formula & case & theory & remark & shortest distance from the molecule's Hf to an inhibitor's H [Å] & height of the precursor's Hf above the undisturbed layer's top heavy atom [Å] & net Bader charge of the adsorbed molecule [e] \\
\hline
bare ruthenium(0001) & HfCl4 adsorbed on a full inhibitor layer of (dimethylamino)dimethyl(octyl)silane (bound by SiMe2(nOct)(NMe2) → SiC12H28N* + ½ H2; 1.9 per nm²), surface cell area 1.57 nm² & r2SCAN+rVV10 & it binds more strongly between the inhibitors; the inhibitors move aside, over an unknown barrier & 2.92 & -2.6 & -0.01 \\
bare Pt(111) & HfCl4 adsorbed on a full inhibitor layer of butanal (bound by butanal → C4H7O* + ½ H2; 5.4 per nm²), 1.67 nm² cell & r2SCAN+rVV10 & the adsorbed precursor has a lower state, perhaps behind a barrier; the reference layer relaxed to a lower form & 2.98 & 3.0 & 0.01 \\